Calculations on a surface Hf atom (bonded to 6 O, and to N of the adsorbate; 1.8 Å below the adsorbate-free surface's top heavy atom; one of 2 alike) beside the adsorbed product of the step O-H* + Hf(NEtMe)4 → O-Hf(NEtMe)3* + HNEtMe on hydroxylated monoclinic HfO2(-111), with 2.3 terminal OH and 2.3 bridging OH per nm² (coverage 0.76 per nm²) with HSE06 ΔSCF on r²SCAN+rVV10 geometries (remark: its lab check passed, but had no case like this; the product may have lower forms; less sure for a transition metal in a compound) yield a Hf 4f7/2 binding energy shift relative to the substrate peak of -0.01 eV.